* GeTe [Pnma]: r²SCAN+rVV10 magnetic moment per atom 0.0 Bohr magnetons per atom
* Cu2ZnSiTe2Se2 [Fmm2]: r²SCAN+rVV10 magnetic moment per atom 0.0 Bohr magnetons per atom